At the harmonic transition-state theory on RPBE//rev-vdW-DF2 level, cyclo[C(C(CH)(CH3))CHCHC(CH2)CHCH](ads) + O(ads) → cyclo[C(C(C)(CH3))CHCHC(CH2)CHCH](ads) + OH(ads) on Ru(10-11) shows a log10 of the forward rate constant in s⁻¹ (200 °C, per site at unit coverages) of -2.0, a log10 of the forward rate constant in s⁻¹ (300 °C, per site at unit coverages) of 0.7, a log10 of the forward rate constant in s⁻¹ (400 °C, per site at unit coverages) of 2.6 and a log10 of the backward rate constant in s⁻¹ (300 °C, per site at unit coverages) of 3.8.

At the harmonic transition-state theory on rev-vdW-DF2 level, BF_ads → B_ads + F_ads on the (110) surface of molybdenum (remark: this method missed its lab check on barriers) shows a log10 of the forward rate constant in s⁻¹ (200 °C) of -2.7, a log10 of the forward rate constant in s⁻¹ (300 °C) of 0.0, a log10 of the forward rate constant in s⁻¹ (400 °C) of 1.8 and a log10 of the backward rate constant in s⁻¹ (300 °C, per site at unit coverages) of 3.5.